Computed values

optB88-vdW//rev-vdW-DF2 run on the reaction AlH2(N(CH3)2)* → AlH2* + N(CH3)2* on Al-terminated RuAl(100) (remark: this method puts whole depositions too far uphill) finished: ΔrE for separately adsorbed species = 0.71 eV